Computed values

Ga4AlP3As2 (R3m) by r2SCAN => volumetric mass density 4.281 g cm⁻³, average nearest-neighbour interatomic distance 2.381 Å, a-axis length 3.920 Å, cell length c 47.97 Å, average distance from the Ga site to its 4 nearest neighbors 2.405 Å
HfZr4Ga (P4/mmm) by r2SCAN => volumetric mass density 7.810 g cm⁻³, average nearest-neighbour interatomic distance 3.052 Å, a-axis length 3.169 Å, cell length c 12.98 Å, average distance from the Ga site to its 12 nearest neighbors 3.016 Å
TaHf2AlB8 (P6/mmm) by r2SCAN => volumetric mass density 9.635 g cm⁻³, average nearest-neighbour interatomic distance 2.001 Å, a-axis length 3.082 Å, cell length c 13.65 Å, average distance from the Hf site to its 12 nearest neighbors 2.514 Å
BaPtZn2Sn (I4mm) by r2SCAN => volumetric mass density 8.311 g cm⁻³, average nearest-neighbour interatomic distance 2.788 Å, a-axis length 4.672 Å, cell length c 10.65 Å, average distance from the Sn site to its 5 nearest neighbors 2.759 Å
Mg3Be3Se4Te2 (P3m1) by r2SCAN => volumetric mass density 3.922 g cm⁻³, average nearest-neighbour interatomic distance 2.393 Å, a-axis length 4.030 Å, cell length c 20.20 Å, average distance from the Mg site to its 4 nearest neighbors 2.590 Å
BaIr (R-3m), under an applied pressure of 8 GPa by r2SCAN => volumetric mass density 10.81 g cm⁻³, average nearest-neighbour interatomic distance 2.853 Å, shortest center-to-vertex distance in the Ir coordination polyhedron 2.558 Å, largest Ir–ligand distance in the first coordination shell 2.558 Å, volume change -31.00 %
BaMgCu2V2O8 (P-3) by HSE06 => volumetric mass density 4.896 g cm⁻³, average nearest-neighbour interatomic distance 1.859 Å, a-axis length 5.267 Å, cell length c 7.320 Å, average distance from the Cu site to its 4 nearest neighbors 2.079 Å
CsVOBr4 (C2) by r2SCAN => volumetric mass density 3.827 g cm⁻³, average nearest-neighbour interatomic distance 2.369 Å, a-axis length 12.01 Å, cell parameter along the b axis 5.405 Å, cell length c 7.381 Å, conventional-cell β 109.8 degrees
InCl2Br (C2/m) by HSE06+D3 => volumetric mass density 3.771 g cm⁻³, average nearest-neighbour interatomic distance 2.570 Å, a-axis length 6.470 Å, cell parameter along the b axis 11.59 Å, cell length c 6.542 Å, conventional-cell β 107.4 degrees
calcium cyanamide (P63/mmc) by r2SCAN => volumetric mass density 2.282 g cm⁻³, average nearest-neighbour interatomic distance 1.539 Å, a-axis length 3.688 Å, cell length c 9.894 Å, average distance from the Ca site to its 6 nearest neighbors 2.466 Å [lab value: CaCN2 (trigonal, R-3m): density 2.29 g/cm³ (293 K)]
Cu3Au-type Pt3Mg by r2SCAN => volumetric mass density 16.69 g cm⁻³, average nearest-neighbour interatomic distance 2.778 Å, a-axis length 3.929 Å, average distance from the Mg site to its 12 nearest neighbors 2.778 Å [lab value: a = 3.906 Å (Cu3Au type)]
CdAg2TiS4 (I-4) by r2SCAN => volumetric mass density 4.484 g cm⁻³, average nearest-neighbour interatomic distance 2.381 Å, a-axis length 5.797 Å, cell length c 11.11 Å, average distance from the Cd site to its 4 nearest neighbors 2.536 Å